[rev-vdW-DF2] the reaction Ru(PhEt)(chd)* + O* → Ru(cyclo[C(CHCH3)CHCHCHCHCH])(chd)* + OH* on Ru(10-11), PhEt: ethylbenzene, chd: 1,3-cyclohexadiene: TS C···H distance (bond cleavage) = 1.57 Å, H-O bond length in the transition state (forming bond) = 1.08 Å, magnitude of the imaginary frequency at the transition state in the rigid-slab approximation = 409 cm^-1, total net Bader charge of the adsorbed species in the TS geometry = -0.79 e, ZPE correction to E_a,fwd = -0.15 eV